Relaxed structures from a DFT study of Zr at the coincidence interface of Mo(110) with Ti-terminated TiN(111)

They can include metastable forms and reference structures, such as a clean host or a free molecule. Learned potentials proposed many of the starting structures, and made any amorphous part.

A periodic cell (Mo83N39Ti52Zr), relaxed in r2SCAN with the first 40 atoms held:
175
Lattice="7.2762 2.5725 0 -1.819 12.8626 0 1.4082 1.3979 23.1221" pbc="T T T"
N 3.259 3.461 18.85
N 6.189 3.461 18.849
N 0.016 13.747 18.849
N 1.681 6.017 18.855
N 4.643 6.024 18.851
N 7.595 6.029 18.851
N 3.031 8.578 18.867
N 5.992 8.583 18.862
N 7.358 11.148 18.868
N 1.496 11.155 18.86
N 4.421 11.15 18.865
N 2.935 13.741 18.851
N 5.852 13.734 18.855
Ti 1.846 2.611 20.042
Ti 4.768 2.605 20.049
Ti 3.209 5.189 20.025
Ti 6.176 5.189 20.032
Ti 1.546 7.737 20.031
Ti 4.521 7.745 20.024
Ti 7.502 7.755 20.022
Ti 2.92 10.304 20.05
Ti 5.861 10.306 20.041
Ti -0.001 10.304 20.053
Ti 1.472 12.885 20.053
Ti 4.369 12.88 20.054
Ti 5.852 15.462 20.052
Mo 3.229 3.897 22.427
Mo 5.931 3.897 22.409
Mo 2.426 6.517 22.389
Mo 5.132 6.501 22.402
Mo 7.82 6.482 22.423
Mo 1.534 9.121 22.399
Mo 4.26 9.118 22.399
Mo 6.982 9.105 22.392
Mo 0.562 11.66 22.371
Mo 3.323 11.675 22.378
Mo 6.073 11.687 22.39
Mo -0.437 14.193 22.389
Mo 2.311 14.204 22.375
Mo 5.072 14.217 22.37
Mo 0.956 1.244 1.488
Mo 0.059 3.823 1.519
Mo 2.778 3.82 1.51
Mo 5.502 3.819 1.502
Mo 1.896 6.397 1.505
Mo 4.616 6.395 1.515
Mo 0.983 8.975 1.466
Mo 3.716 8.973 1.477
Mo 6.446 8.97 1.487
Mo 0.052 11.544 1.463
Mo 2.786 11.548 1.46
Mo 5.522 11.548 1.464
Mo 1.866 14.107 1.48
Mo 4.596 14.112 1.467
Mo 1.882 2.535 3.715
Mo 4.606 2.536 3.709
Mo 0.972 5.108 3.711
Mo 3.703 5.11 3.721
Mo 6.432 5.105 3.717
Mo 0.064 7.684 3.706
Mo 2.79 7.685 3.707
Mo 5.519 7.684 3.712
Mo -0.848 10.258 3.685
Mo 1.883 10.258 3.691
Mo 4.612 10.257 3.696
Mo 0.966 12.83 3.695
Mo 3.699 12.828 3.693
Mo 5.512 15.4 3.703
Mo 0.978 1.254 5.944
Mo 0.067 3.825 5.947
Mo 1.889 6.402 5.945
Mo 4.619 6.394 5.938
Mo 0.966 8.979 5.916
Mo 3.703 8.972 5.918
Mo 6.439 8.967 5.926
Mo 0.061 11.549 5.926
Mo 5.515 11.544 5.928
Mo 2.784 11.551 5.918
Mo 1.888 14.118 5.941
Mo 4.615 14.117 5.934
Mo 2.793 3.827 5.952
Mo 5.523 3.826 5.951
Mo 0.051 7.688 8.131
Mo 2.756 7.662 8.109
Mo -0.83 10.276 8.13
Mo 1.887 10.27 8.12
Mo 4.623 10.278 8.098
Mo 3.718 12.846 8.146
Mo 1.893 2.535 8.185
Mo 4.625 2.543 8.178
Mo 0.965 5.096 8.168
Mo 3.699 5.098 8.176
Mo 6.442 5.101 8.174
Mo 5.509 7.674 8.155
Mo 0.983 12.845 8.151
Mo 5.536 15.412 8.171
Mo 1.029 1.272 10.405
Mo 2.775 3.808 10.404
Mo 5.541 3.831 10.407
Mo 1.816 6.341 10.376
Mo 4.595 6.311 10.38
Mo 7.308 6.362 10.397
Mo 6.462 8.929 10.381
Mo 0.841 8.971 10.385
Zr 3.657 8.962 10.402
Mo 0.128 11.594 10.359
Mo 2.795 11.645 10.355
Mo 5.511 11.578 10.366
Mo 1.964 14.149 10.396
Mo 4.702 14.164 10.379
Ti 1.811 2.598 12.729
Ti 4.706 2.597 12.731
Ti 0.345 5.169 12.745
Ti 3.272 5.178 12.729
Ti 6.19 5.167 12.734
Ti 1.417 12.885 12.744
Ti 4.356 12.878 12.748
Ti 5.786 15.453 12.732
Ti 1.693 7.737 12.761
Ti 4.682 7.725 12.784
Ti 0.042 10.296 12.756
Ti 3.001 10.331 12.805
Ti 5.997 10.308 12.765
N 3.256 1.739 13.936
N 1.778 4.326 13.922
N 4.696 4.32 13.925
N 7.617 4.314 13.932
N 0.22 6.899 13.921
N 3.172 6.9 13.924
N 6.124 6.896 13.926
N 1.568 9.46 13.939
N 4.535 9.469 13.929
N 0.008 12.022 13.936
N 2.943 12.032 13.945
N 5.891 12.031 13.933
N 4.359 14.596 13.935
Ti 3.222 3.461 15.13
Ti 6.149 3.456 15.13
Ti 1.7 6.042 15.138
Ti 4.64 6.038 15.139
Ti 7.571 6.037 15.136
Ti 0.136 8.606 15.141
Ti 3.089 8.611 15.146
Ti 6.03 8.617 15.142
Ti 1.509 11.173 15.143
Ti 4.463 11.17 15.143
Ti -0.022 13.744 15.13
Ti 2.91 13.74 15.131
Ti 5.846 13.74 15.131
N 1.793 2.597 16.389
N 4.72 2.598 16.391
N 3.197 5.168 16.386
N 6.137 5.168 16.388
N 1.628 7.74 16.395
N 4.58 7.739 16.392
N 7.529 7.741 16.387
N 0.064 10.311 16.402
N 3.007 10.313 16.403
N 5.955 10.313 16.4
N 1.476 12.886 16.4
N 4.407 12.884 16.401
N 5.826 15.458 16.394
Ti 3.122 6.873 17.645
Ti 6.075 6.879 17.646
Ti 7.449 9.44 17.647
Ti 1.748 4.31 17.65
Ti 4.693 4.314 17.653
Ti 7.632 4.314 17.656
Ti 1.562 9.438 17.652
Ti 4.502 9.437 17.65
Ti 0.047 12.021 17.656
Ti 2.974 12.017 17.655
Ti 5.903 12.014 17.653
Ti 1.47 14.603 17.658
Ti 4.398 14.599 17.656

A periodic cell (Mo83N39Ti52Zr), relaxed in r2SCAN with the first 40 atoms held:
175
Lattice="7.2762 2.5725 0 -1.819 12.8626 0 1.4082 1.3979 23.1221" pbc="T T T"
N 3.259 3.461 18.85
N 6.189 3.461 18.849
N 0.016 13.747 18.849
N 1.681 6.017 18.855
N 4.643 6.024 18.851
N 7.595 6.029 18.851
N 3.031 8.578 18.867
N 5.992 8.583 18.862
N 7.358 11.148 18.868
N 1.496 11.155 18.86
N 4.421 11.15 18.865
N 2.935 13.741 18.851
N 5.852 13.734 18.855
Ti 1.846 2.611 20.042
Ti 4.768 2.605 20.049
Ti 3.209 5.189 20.025
Ti 6.176 5.189 20.032
Ti 1.546 7.737 20.031
Ti 4.521 7.745 20.024
Ti 7.502 7.755 20.022
Ti 2.92 10.304 20.05
Ti 5.861 10.306 20.041
Ti -0.001 10.304 20.053
Ti 1.472 12.885 20.053
Ti 4.369 12.88 20.054
Ti 5.852 15.462 20.052
Mo 3.229 3.897 22.427
Mo 5.931 3.897 22.409
Mo 2.426 6.517 22.389
Mo 5.132 6.501 22.402
Mo 7.82 6.482 22.423
Mo 1.534 9.121 22.399
Mo 4.26 9.118 22.399
Mo 6.982 9.105 22.392
Mo 0.562 11.66 22.371
Mo 3.323 11.675 22.378
Mo 6.073 11.687 22.39
Mo -0.437 14.193 22.389
Mo 2.311 14.204 22.375
Mo 5.072 14.217 22.37
Mo 0.953 1.243 1.491
Mo 0.055 3.822 1.517
Mo 2.774 3.821 1.513
Mo 5.499 3.819 1.498
Mo 1.893 6.395 1.503
Mo 4.614 6.395 1.516
Mo 0.979 8.975 1.468
Mo 3.712 8.972 1.475
Mo 6.444 8.97 1.489
Mo 0.049 11.543 1.462
Mo 2.784 11.546 1.461
Mo 5.52 11.548 1.461
Mo 1.863 14.108 1.477
Mo 4.593 14.111 1.469
Mo 1.876 2.535 3.715
Mo 4.599 2.536 3.709
Mo 0.966 5.111 3.718
Mo 3.697 5.106 3.717
Mo 6.426 5.107 3.719
Mo 0.059 7.684 3.701
Mo 2.785 7.683 3.706
Mo 5.512 7.681 3.707
Mo -0.853 10.256 3.69
Mo 1.878 10.256 3.692
Mo 4.607 10.256 3.701
Mo 0.961 12.827 3.698
Mo 3.691 12.829 3.687
Mo 5.506 15.401 3.701
Mo 0.967 1.254 5.947
Mo 0.056 3.826 5.949
Mo 5.513 3.825 5.949
Mo 1.883 6.393 5.934
Mo 4.607 6.396 5.943
Mo 0.966 8.971 5.913
Mo 3.702 8.966 5.921
Mo 6.43 8.973 5.939
Mo 0.049 11.55 5.921
Mo 2.778 11.543 5.929
Mo 5.504 11.551 5.915
Mo 1.879 14.116 5.94
Mo 4.603 14.119 5.931
Mo 2.784 3.825 5.952
Mo 0.023 7.663 8.102
Mo 2.769 7.674 8.144
Mo -0.845 10.271 8.125
Mo 1.894 10.278 8.096
Mo 4.597 10.257 8.123
Mo 3.707 12.848 8.143
Mo 1.881 2.537 8.182
Mo 4.613 2.544 8.179
Mo 0.953 5.099 8.171
Mo 3.695 5.099 8.172
Mo 6.424 5.104 8.186
Mo 5.497 7.67 8.158
Mo 0.976 12.846 8.154
Mo 5.517 15.414 8.16
Mo 2.806 11.591 10.349
Mo 1.021 1.272 10.405
Mo 2.768 3.815 10.405
Mo 5.533 3.829 10.408
Mo 1.848 6.3 10.38
Mo 4.551 6.352 10.387
Mo 7.285 6.364 10.397
Mo 3.728 8.943 10.385
Mo 6.353 8.917 10.382
Zr 0.916 8.969 10.398
Mo 0.085 11.643 10.355
Mo 5.398 11.558 10.373
Mo 1.953 14.155 10.395
Mo 4.678 14.163 10.377
Ti 1.81 2.599 12.73
Ti 4.706 2.595 12.73
Ti 0.346 5.174 12.735
Ti 3.279 5.168 12.736
Ti 6.186 5.174 12.73
Ti 1.425 12.883 12.736
Ti 5.781 15.461 12.739
Ti 1.719 7.715 12.801
Ti 4.674 7.741 12.751
Ti 0.032 10.324 12.794
Ti 3.034 10.303 12.765
Ti 6.009 10.301 12.766
Ti 4.364 12.873 12.751
N 3.259 1.737 13.933
N 1.776 4.324 13.922
N 4.7 4.32 13.928
N 7.616 4.316 13.932
N 0.224 6.894 13.929
N 3.185 6.896 13.925
N 6.124 6.901 13.919
N 1.578 9.465 13.929
N 4.543 9.465 13.928
N 0.011 12.029 13.942
N 2.948 12.027 13.933
N 5.893 12.027 13.94
N 4.359 14.596 13.937
Ti 3.224 3.459 15.132
Ti 6.149 3.458 15.131
Ti 1.704 6.038 15.143
Ti 4.639 6.04 15.137
Ti 7.572 6.036 15.132
Ti 0.143 8.607 15.147
Ti 3.085 8.614 15.143
Ti 6.037 8.614 15.141
Ti 1.519 11.165 15.136
Ti 4.466 11.175 15.14
Ti -0.018 13.742 15.13
Ti 2.912 13.74 15.13
Ti 5.847 13.743 15.139
N 1.793 2.598 16.388
N 4.721 2.596 16.391
N 3.2 5.166 16.388
N 6.138 5.169 16.387
N 1.632 7.738 16.396
N 4.582 7.74 16.39
N 7.53 7.739 16.388
N 0.068 10.312 16.403
N 3.011 10.312 16.402
N 5.957 10.312 16.399
N 1.478 12.884 16.398
N 4.407 12.884 16.401
N 5.827 15.46 16.396
Ti 1.749 4.311 17.65
Ti 3.123 6.874 17.645
Ti 6.076 6.878 17.646
Ti 4.503 9.436 17.649
Ti 7.449 9.441 17.647
Ti 4.694 4.313 17.653
Ti 7.633 4.314 17.657
Ti 1.563 9.438 17.652
Ti 0.048 12.021 17.655
Ti 2.974 12.017 17.654
Ti 5.904 12.012 17.654
Ti 1.47 14.603 17.657
Ti 4.398 14.598 17.657

A periodic cell (Mo83N39Ti52Zr), relaxed in r2SCAN with the first 40 atoms held:
175
Lattice="7.2762 2.5725 0 -1.819 12.8626 0 1.4082 1.3979 23.1221" pbc="T T T"
N 3.259 3.461 18.85
N 6.189 3.461 18.849
N 0.016 13.747 18.849
N 1.681 6.017 18.855
N 4.643 6.024 18.851
N 7.595 6.029 18.851
N 3.031 8.578 18.867
N 5.992 8.583 18.862
N 7.358 11.148 18.868
N 1.496 11.155 18.86
N 4.421 11.15 18.865
N 2.935 13.741 18.851
N 5.852 13.734 18.855
Ti 1.846 2.611 20.042
Ti 4.768 2.605 20.049
Ti 3.209 5.189 20.025
Ti 6.176 5.189 20.032
Ti 1.546 7.737 20.031
Ti 4.521 7.745 20.024
Ti 7.502 7.755 20.022
Ti 2.92 10.304 20.05
Ti 5.861 10.306 20.041
Ti -0.001 10.304 20.053
Ti 1.472 12.885 20.053
Ti 4.369 12.88 20.054
Ti 5.852 15.462 20.052
Mo 3.229 3.897 22.427
Mo 5.931 3.897 22.409
Mo 2.426 6.517 22.389
Mo 5.132 6.501 22.402
Mo 7.82 6.482 22.423
Mo 1.534 9.121 22.399
Mo 4.26 9.118 22.399
Mo 6.982 9.105 22.392
Mo 0.562 11.66 22.371
Mo 3.323 11.675 22.378
Mo 6.073 11.687 22.39
Mo -0.437 14.193 22.389
Mo 2.311 14.204 22.375
Mo 5.072 14.217 22.37
Mo 0.958 1.245 1.491
Mo 0.061 3.823 1.518
Mo 2.781 3.822 1.512
Mo 5.505 3.818 1.498
Mo 1.898 6.397 1.501
Mo 4.619 6.397 1.517
Mo 0.984 8.975 1.469
Mo 3.719 8.972 1.474
Mo 6.45 8.97 1.489
Mo 0.054 11.544 1.46
Mo 2.788 11.548 1.461
Mo 5.525 11.55 1.462
Mo 1.869 14.108 1.477
Mo 4.599 14.111 1.47
Mo 1.887 2.533 3.712
Mo 4.612 2.537 3.709
Mo 0.978 5.111 3.716
Mo 3.708 5.106 3.713
Mo 6.437 5.109 3.722
Mo 0.068 7.685 3.701
Mo 2.795 7.685 3.712
Mo 5.523 7.685 3.712
Mo -0.84 10.256 3.691
Mo 1.887 10.259 3.687
Mo 4.616 10.259 3.695
Mo 0.97 12.829 3.697
Mo 3.703 12.831 3.689
Mo 5.518 15.4 3.703
Mo 0.986 1.254 5.946
Mo 0.078 3.822 5.94
Mo 2.804 3.827 5.949
Mo 1.898 6.395 5.931
Mo 0.976 8.971 5.929
Mo 3.704 8.979 5.919
Mo 6.439 8.972 5.924
Mo 0.071 11.546 5.927
Mo 2.795 11.55 5.922
Mo 5.519 11.551 5.916
Mo 1.897 14.117 5.938
Mo 4.623 14.119 5.934
Mo 5.532 3.826 5.951
Mo 4.624 6.402 5.95
Mo 0.076 7.706 8.104
Mo 2.784 7.691 8.143
Mo 5.492 7.66 8.118
Mo -0.82 10.272 8.136
Mo 1.902 10.277 8.118
Mo 4.615 10.269 8.123
Mo 3.725 12.845 8.143
Mo 1.91 2.53 8.172
Mo 4.635 2.539 8.18
Mo 0.976 5.102 8.165
Mo 3.71 5.094 8.172
Mo 6.444 5.099 8.178
Mo 0.999 12.843 8.162
Mo 5.546 15.411 8.169
Mo 1.036 1.273 10.404
Mo 2.798 3.802 10.405
Mo 5.546 3.824 10.407
Mo 1.919 6.344 10.374
Mo 4.56 6.349 10.378
Mo 7.351 6.323 10.387
Mo 0.952 8.994 10.38
Mo 3.577 8.959 10.384
Zr 6.403 8.955 10.405
Mo 0.152 11.595 10.361
Mo 2.834 11.589 10.351
Mo 5.496 11.636 10.376
Mo 1.973 14.146 10.396
Mo 4.711 14.159 10.381
Ti 1.815 2.592 12.734
Ti 4.707 2.594 12.729
Ti 3.273 5.17 12.739
Ti 6.183 5.178 12.726
Ti 1.421 12.876 12.736
Ti 5.786 15.456 12.732
Ti 0.351 5.16 12.768
Ti 1.679 7.743 12.757
Ti 4.648 7.74 12.759
Ti 0.033 10.302 12.76
Ti 3.016 10.297 12.755
Ti 5.975 10.341 12.814
Ti 4.348 12.88 12.753
N 3.257 1.736 13.934
N 1.776 4.322 13.928
N 4.698 4.321 13.925
N 7.613 4.315 13.928
N 0.216 6.901 13.93
N 3.167 6.903 13.917
N 6.113 6.902 13.924
N 1.567 9.464 13.928
N 4.526 9.466 13.938
N 0.007 12.022 13.935
N 2.94 12.023 13.934
N 5.885 12.037 13.947
N 4.357 14.598 13.937
Ti 3.222 3.46 15.134
Ti 6.147 3.457 15.129
Ti 1.696 6.046 15.139
Ti 4.636 6.041 15.136
Ti 7.57 6.035 15.136
Ti 0.135 8.604 15.148
Ti 3.081 8.612 15.138
Ti 6.033 8.614 15.146
Ti 1.51 11.17 15.134
Ti 4.452 11.176 15.146
Ti -0.021 13.742 15.129
Ti 2.906 13.742 15.13
Ti 5.844 13.74 15.134
N 1.792 2.596 16.389
N 4.72 2.597 16.392
N 3.196 5.169 16.386
N 6.134 5.17 16.385
N 1.628 7.74 16.396
N 4.577 7.74 16.391
N 7.528 7.74 16.389
N 0.064 10.312 16.403
N 3.004 10.311 16.401
N 5.952 10.313 16.402
N 1.475 12.884 16.397
N 4.404 12.886 16.402
N 5.825 15.46 16.394
Ti 1.747 4.311 17.649
Ti 3.122 6.873 17.645
Ti 6.074 6.878 17.646
Ti 4.501 9.437 17.65
Ti 7.447 9.44 17.648
Ti 4.693 4.313 17.653
Ti 7.631 4.315 17.656
Ti 1.561 9.439 17.652
Ti 0.047 12.021 17.655
Ti 2.973 12.017 17.655
Ti 5.903 12.013 17.654
Ti 1.469 14.603 17.657
Ti 4.397 14.599 17.657

A periodic cell (Mo83N39Ti52Zr), relaxed in r2SCAN with the first 40 atoms held:
175
Lattice="7.2762 2.5725 0 -1.819 12.8626 0 1.4082 1.3979 23.1221" pbc="T T T"
N 3.259 3.461 18.85
N 6.189 3.461 18.849
N 0.016 13.747 18.849
N 1.681 6.017 18.855
N 4.643 6.024 18.851
N 7.595 6.029 18.851
N 3.031 8.578 18.867
N 5.992 8.583 18.862
N 7.358 11.148 18.868
N 1.496 11.155 18.86
N 4.421 11.15 18.865
N 2.935 13.741 18.851
N 5.852 13.734 18.855
Ti 1.846 2.611 20.042
Ti 4.768 2.605 20.049
Ti 3.209 5.189 20.025
Ti 6.176 5.189 20.032
Ti 1.546 7.737 20.031
Ti 4.521 7.745 20.024
Ti 7.502 7.755 20.022
Ti 2.92 10.304 20.05
Ti 5.861 10.306 20.041
Ti -0.001 10.304 20.053
Ti 1.472 12.885 20.053
Ti 4.369 12.88 20.054
Ti 5.852 15.462 20.052
Mo 3.229 3.897 22.427
Mo 5.931 3.897 22.409
Mo 2.426 6.517 22.389
Mo 5.132 6.501 22.402
Mo 7.82 6.482 22.423
Mo 1.534 9.121 22.399
Mo 4.26 9.118 22.399
Mo 6.982 9.105 22.392
Mo 0.562 11.66 22.371
Mo 3.323 11.675 22.378
Mo 6.073 11.687 22.39
Mo -0.437 14.193 22.389
Mo 2.311 14.204 22.375
Mo 5.072 14.217 22.37
Mo 0.953 1.243 1.496
Mo 0.055 3.824 1.517
Mo 2.773 3.82 1.513
Mo 5.499 3.817 1.503
Mo 1.894 6.396 1.502
Mo 4.614 6.393 1.519
Mo 0.98 8.974 1.468
Mo 3.713 8.97 1.476
Mo 6.443 8.969 1.489
Mo 0.05 11.54 1.461
Mo 2.783 11.547 1.464
Mo 5.52 11.546 1.462
Mo 1.864 14.106 1.482
Mo 4.595 14.109 1.47
Mo 1.871 2.537 3.716
Mo 4.602 2.534 3.707
Mo 0.961 5.11 3.716
Mo 3.692 5.111 3.717
Mo 6.423 5.104 3.73
Mo 0.059 7.682 3.7
Mo 2.783 7.682 3.709
Mo 5.511 7.683 3.715
Mo -0.845 10.253 3.69
Mo 1.882 10.253 3.694
Mo 4.609 10.254 3.698
Mo 0.965 12.829 3.707
Mo 3.7 12.822 3.689
Mo 5.514 15.394 3.703
Mo 2.774 3.834 5.947
Mo 5.533 3.846 5.919
Mo 1.871 6.401 5.938
Mo 4.604 6.403 5.949
Mo 0.967 8.966 5.931
Mo 3.697 8.968 5.934
Mo 6.426 8.971 5.94
Mo 0.057 11.529 5.927
Mo 2.783 11.536 5.926
Mo 5.518 11.536 5.919
Mo 1.865 14.09 5.909
Mo 4.619 14.104 5.929
Mo 0.97 1.25 5.951
Mo 0.055 3.837 5.95
Mo 0.043 7.684 8.146
Mo -0.835 10.247 8.149
Mo 1.875 10.249 8.135
Mo 4.596 10.258 8.133
Mo 1.835 2.546 8.197
Zr 4.616 2.538 8.196
Mo 0.95 5.119 8.188
Mo 6.438 5.122 8.199
Mo 3.667 5.157 8.19
Mo 2.771 7.682 8.158
Mo 5.504 7.689 8.173
Mo 0.967 12.817 8.171
Mo 3.731 12.78 8.157
Mo 5.575 15.394 8.184
Mo 1.022 1.27 10.422
Mo 2.765 3.821 10.428
Mo 1.804 6.365 10.395
Mo 4.539 6.368 10.396
Mo 7.287 6.388 10.412
Mo 3.639 8.949 10.392
Mo 6.358 8.94 10.387
Mo 0.925 8.959 10.392
Mo 5.505 11.547 10.385
Mo 0.129 11.564 10.374
Mo 2.822 11.566 10.361
Mo 4.699 14.145 10.402
Mo 5.545 3.852 10.458
Mo 1.946 14.117 10.45
Ti 1.806 2.599 12.74
Ti 4.706 2.595 12.742
Ti 0.345 5.178 12.74
Ti 3.273 5.181 12.74
Ti 6.186 5.174 12.733
Ti 4.677 7.749 12.746
Ti 1.425 12.876 12.738
Ti 5.79 15.452 12.742
Ti 1.708 7.744 12.761
Ti 0.042 10.293 12.76
Ti 3.02 10.297 12.761
Ti 6.006 10.307 12.765
Ti 4.36 12.867 12.753
N 3.257 1.737 13.939
N 1.776 4.329 13.925
N 4.698 4.323 13.931
N 7.616 4.314 13.936
N 0.228 6.903 13.919
N 3.183 6.907 13.917
N 6.122 6.907 13.921
N 1.575 9.462 13.932
N 4.539 9.468 13.924
N 0.01 12.019 13.939
N 2.946 12.022 13.937
N 5.894 12.027 13.937
N 4.36 14.593 13.939
Ti 3.223 3.463 15.134
Ti 6.15 3.459 15.133
Ti 1.702 6.044 15.137
Ti 4.64 6.044 15.136
Ti 7.572 6.039 15.133
Ti 0.139 8.606 15.143
Ti 3.091 8.611 15.141
Ti 6.038 8.617 15.138
Ti 1.515 11.169 15.135
Ti 4.463 11.172 15.14
Ti -0.019 13.742 15.133
Ti 2.911 13.74 15.132
Ti 5.847 13.738 15.135
N 1.792 2.598 16.389
N 4.72 2.596 16.392
N 3.199 5.17 16.386
N 6.137 5.17 16.386
N 1.631 7.741 16.394
N 4.582 7.742 16.389
N 7.531 7.742 16.386
N 0.067 10.311 16.402
N 3.009 10.312 16.401
N 5.956 10.312 16.399
N 1.478 12.883 16.399
N 4.408 12.883 16.401
N 5.827 15.457 16.395
Ti 1.748 4.311 17.65
Ti 3.122 6.875 17.644
Ti 6.075 6.879 17.645
Ti 4.503 9.437 17.648
Ti 7.449 9.441 17.646
Ti 4.693 4.314 17.653
Ti 7.632 4.315 17.657
Ti 1.563 9.438 17.651
Ti 0.048 12.02 17.655
Ti 2.974 12.016 17.653
Ti 5.904 12.012 17.653
Ti 1.47 14.603 17.658
Ti 4.398 14.598 17.657

A periodic cell (Mo83N39Ti52Zr), relaxed in r2SCAN with the first 40 atoms held:
175
Lattice="7.2762 2.5725 0 -1.819 12.8626 0 1.4082 1.3979 23.1221" pbc="T T T"
N 3.259 3.461 18.85
N 6.189 3.461 18.849
N 0.016 13.747 18.849
N 1.681 6.017 18.855
N 4.643 6.024 18.851
N 7.595 6.029 18.851
N 3.031 8.578 18.867
N 5.992 8.583 18.862
N 7.358 11.148 18.868
N 1.496 11.155 18.86
N 4.421 11.15 18.865
N 2.935 13.741 18.851
N 5.852 13.734 18.855
Ti 1.846 2.611 20.042
Ti 4.768 2.605 20.049
Ti 3.209 5.189 20.025
Ti 6.176 5.189 20.032
Ti 1.546 7.737 20.031
Ti 4.521 7.745 20.024
Ti 7.502 7.755 20.022
Ti 2.92 10.304 20.05
Ti 5.861 10.306 20.041
Ti -0.001 10.304 20.053
Ti 1.472 12.885 20.053
Ti 4.369 12.88 20.054
Ti 5.852 15.462 20.052
Mo 3.229 3.897 22.427
Mo 5.931 3.897 22.409
Mo 2.426 6.517 22.389
Mo 5.132 6.501 22.402
Mo 7.82 6.482 22.423
Mo 1.534 9.121 22.399
Mo 4.26 9.118 22.399
Mo 6.982 9.105 22.392
Mo 0.562 11.66 22.371
Mo 3.323 11.675 22.378
Mo 6.073 11.687 22.39
Mo -0.437 14.193 22.389
Mo 2.311 14.204 22.375
Mo 5.072 14.217 22.37
Mo 0.953 1.242 1.492
Mo 0.056 3.82 1.523
Mo 2.774 3.822 1.51
Mo 5.498 3.818 1.501
Mo 1.893 6.394 1.504
Mo 4.614 6.396 1.515
Mo 0.98 8.972 1.466
Mo 3.714 8.97 1.476
Mo 6.444 8.967 1.488
Mo 0.051 11.541 1.463
Mo 2.785 11.544 1.458
Mo 5.519 11.548 1.466
Mo 1.864 14.106 1.485
Mo 4.594 14.11 1.471
Mo 1.874 2.531 3.727
Mo 4.595 2.538 3.71
Mo 0.965 5.109 3.72
Mo 3.692 5.107 3.719
Mo 6.421 5.109 3.718
Mo 0.06 7.682 3.703
Mo 2.785 7.681 3.706
Mo 5.512 7.681 3.715
Mo -0.844 10.249 3.687
Mo 1.886 10.252 3.691
Mo 4.61 10.253 3.698
Mo 0.968 12.822 3.695
Mo 3.697 12.828 3.702
Mo 5.509 15.398 3.7
Mo 0.989 1.273 5.914
Mo 5.505 3.833 5.947
Mo 1.877 6.397 5.947
Mo 4.598 6.4 5.944
Mo 0.973 8.961 5.921
Mo 3.699 8.964 5.936
Mo 6.426 8.966 5.94
Mo 0.069 11.532 5.922
Mo 2.784 11.528 5.921
Mo 5.512 11.534 5.924
Mo 1.883 14.112 5.944
Mo 4.594 14.09 5.901
Mo 0.056 3.83 5.955
Mo 2.784 3.836 5.955
Mo 0.04 7.684 8.143
Mo -0.818 10.206 8.145
Mo 1.886 10.245 8.139
Mo 4.594 10.248 8.134
Mo 4.57 2.548 8.194
Mo 1.898 2.551 8.2
Mo 0.961 5.113 8.184
Mo 3.686 5.117 8.195
Mo 6.403 5.155 8.194
Mo 2.767 7.682 8.161
Mo 5.502 7.679 8.173
Mo 1.032 12.824 8.171
Mo 3.698 12.814 8.159
Zr 5.531 15.401 8.186
Mo 2.771 3.83 10.421
Mo 5.532 3.836 10.431
Mo 1.808 6.362 10.385
Mo 4.538 6.369 10.402
Mo 7.287 6.379 10.408
Mo 3.64 8.944 10.394
Mo 6.36 8.935 10.386
Mo 0.926 8.956 10.401
Mo 5.507 11.546 10.377
Mo 0.134 11.575 10.382
Mo 2.82 11.556 10.368
Mo 1.961 14.143 10.412
Mo 4.687 14.121 10.435
Mo 1.039 1.291 10.454
Ti 1.81 2.599 12.733
Ti 4.703 2.597 12.741
Ti 0.349 5.18 12.737
Ti 3.273 5.18 12.735
Ti 6.183 5.18 12.739
Ti 1.426 12.877 12.745
Ti 4.357 12.871 12.749
Ti 5.788 15.454 12.743
Ti 1.708 7.746 12.76
Ti 4.675 7.75 12.75
Ti 0.04 10.293 12.76
Ti 3.02 10.297 12.765
Ti 6.004 10.306 12.763
N 3.257 1.736 13.939
N 1.775 4.331 13.925
N 4.697 4.323 13.93
N 7.615 4.318 13.935
N 0.227 6.903 13.918
N 3.182 6.907 13.918
N 6.124 6.907 13.92
N 1.575 9.462 13.933
N 4.54 9.469 13.925
N 0.011 12.02 13.938
N 2.945 12.022 13.938
N 5.893 12.028 13.936
N 4.359 14.595 13.94
Ti 3.223 3.464 15.132
Ti 6.149 3.459 15.133
Ti 1.703 6.046 15.136
Ti 4.639 6.043 15.135
Ti 7.572 6.04 15.134
Ti 0.139 8.606 15.143
Ti 3.09 8.613 15.143
Ti 6.037 8.616 15.138
Ti 1.513 11.169 15.138
Ti 4.463 11.173 15.14
Ti -0.019 13.745 15.132
Ti 2.911 13.74 15.133
Ti 5.846 13.74 15.134
N 1.793 2.599 16.389
N 4.72 2.597 16.392
N 3.198 5.17 16.385
N 6.137 5.172 16.386
N 1.63 7.741 16.394
N 4.582 7.742 16.389
N 7.531 7.743 16.386
N 0.067 10.311 16.402
N 3.009 10.312 16.401
N 5.956 10.313 16.398
N 1.477 12.884 16.398
N 4.408 12.883 16.401
N 5.827 15.458 16.396
Ti 1.748 4.311 17.649
Ti 3.122 6.874 17.644
Ti 6.075 6.88 17.645
Ti 4.503 9.437 17.649
Ti 7.449 9.441 17.646
Ti 4.693 4.314 17.654
Ti 7.632 4.315 17.656
Ti 1.563 9.437 17.651
Ti 0.048 12.021 17.655
Ti 2.975 12.016 17.654
Ti 5.904 12.013 17.652
Ti 1.47 14.603 17.658
Ti 4.398 14.598 17.656
